{"compound": "InGaZnO₄ in the amorphous phase", "system": "In atom (neighbours O at 2.08, 2.11, 2.12, 2.18 and 2.21 Å; nearest metal Ga at 3.05 Å; 4.46 Å from the defect) at an O vacancy holding one H (charge 0; as H on metal; the missing O was bonded to 1 In, 1 Ga and 1 Zn; nearest metals Ga at 1.9 Å, Zn at 1.9 Å, In at 2.5 Å, Ga at 2.6 Å and In at 2.9 Å)", "method": "LAK on r2SCAN geometries", "remark": "a learned potential made the glass; it may ionize in a larger cell; this form is never the stable one in HSE06", "net s spin on the atom (in its PAW sphere) [electrons]": 0.003, "net p spin on the atom (in its PAW sphere) [electrons]": 0.002, "net d spin on the atom (in its PAW sphere) [electrons]": 0.001}